Simulation summary

compound; space group; system; method; remark; result
niobium disilicide; P3112; Nb_{Si}^×, calculated in a cell of 27 atoms; r2SCAN; -; density of states within about 0.4 eV of the Fermi level 0.332 states/eV per atom
In7As5Sb2; C2/m; -; r2SCAN; -; density of states within about 0.4 eV of the Fermi level 0.497 states/eV per atom
FeRuCaSi2; I-4m2; -; r2SCAN+rVV10; -; density of states within about 0.4 eV of the Fermi level 0.681 states/eV per atom
NbRu2Al; Fm-3m; -; N12; -; density of states within about 0.4 eV of the Fermi level 0.121 states/eV per atom
InWO4; Cmmm; In_{W}^×, calculated in a cell of 24 atoms; v2-sregTM; doubtful: the average over energy may be far from the value at the Fermi level itself, and can even change the other way; density of states within about 0.4 eV of the Fermi level 0.175 states/eV per atom
Cu3Pt2; C2/m; v_{Pt}^×, calculated in a cell of 30 atoms; PBEsol; -; density of states within about 0.4 eV of the Fermi level 0.617 states/eV per atom
Zr2PtAu3; P4mm; Mo substituting for Zr (next to 6 Au and 4 Pt), 1 in 8; PBEsol; -; "density of states within about 0.4 eV of the Fermi level 0.472 states/eV per atom; spin polarisation near the Fermi level 3.35 %; net spin moment of the cell 0.744 μB; largest spin moment on one atom 0.743 μB"
HfPdZn4; P6/mmm; Li substituting for Zn, 1 in 24; optPBE-vdW; -; density of states within about 0.4 eV of the Fermi level 0.364 states/eV per atom
BiSn2Pd9; P4/mmm; Cd_{Sn}, with 12.5% cadmium; TM; -; density of states within about 0.4 eV of the Fermi level 0.328 states/eV per atom
Ga3PdSr3; P-1; v_{Ga}^× (next to 1 Ga and 1 Pd), calculated in a cell of 28 atoms; r2SCAN; -; density of states within about 0.4 eV of the Fermi level 0.662 states/eV per atom
Nb3Te; Pm-3n; -; M06-SX; -; density of states within about 0.4 eV of the Fermi level 0.377 states/eV per atom
Pd3Te2; Cmcm; -; r2SCAN-L; -; density of states within about 0.4 eV of the Fermi level 0.564 states/eV per atom
Ti2WSiC4; Pm; B_{C} (next to 1 Si, 2 Ti and 1 W), 1-in-16 replacement; HSE06; -; density of states within about 0.4 eV of the Fermi level 0.213 states/eV per atom
Ir3Ca5O12; P-62m; Zr_{Ca} (7-fold site), 1-in-10 replacement; HSE06; doubtful: the average over energy may be far from the value at the Fermi level itself, and can even change the other way; density of states within about 0.4 eV of the Fermi level 0.294 states/eV per atom
BiInAu; P3m1; Zn_{In} (site 1 of 3), 1-in-12 replacement; r2SCAN; -; density of states within about 0.4 eV of the Fermi level 0.377 states/eV per atom
In3Ti5; Cmmm; v_{In}^× (next to 2 In and 10 Ti), calculated in a cell of 32 atoms; r2SCAN; -; density of states within about 0.4 eV of the Fermi level 1.159 states/eV per atom
Pt3Al; P4/mbm, No. 127; Bi on the Al site, 1 of 8 replaced; HSE03; -; density of states within about 0.4 eV of the Fermi level 0.431 states/eV per atom
Ni4FeMn5; P4/m; -; HSE06; -; "density of states within about 0.4 eV of the Fermi level 0.227 states/eV per atom; spin polarisation near the Fermi level 4.46 %; largest spin moment on one atom 3.953 μB"
Ti3ZrHf2N6; Cm; Bi_{Ti} (site 3 of 3), with 16.7% bismuth; PBEsol; -; density of states within about 0.4 eV of the Fermi level 0.378 states/eV per atom
ZnRhIrSi; F-43m; Zn_{Si}^×, calculated in a cell of 64 atoms; AM05; -; density of states within about 0.4 eV of the Fermi level 0.406 states/eV per atom
ruthenium dioxide; Pa-3; Nb_{Ru}, 1-in-8 replacement; HSE06; -; density of states within about 0.4 eV of the Fermi level 0.298 states/eV per atom
sudovikovite (platinum diselenide); -; Mg_{Pt}, with 11.1% magnesium; vdW-DF3-opt2; -; density of states within about 0.4 eV of the Fermi level 0.306 states/eV per atom
Sc5Sb4Bi; Immm; -; r2SCAN+SOC; -; density of states within about 0.4 eV of the Fermi level 0.182 states/eV per atom
Al4Pd3PtCa2; P-4m2; Pt_{Pd}^× (5-fold site), calculated in a cell of 30 atoms; HSE06; -; density of states within about 0.4 eV of the Fermi level 0.383 states/eV per atom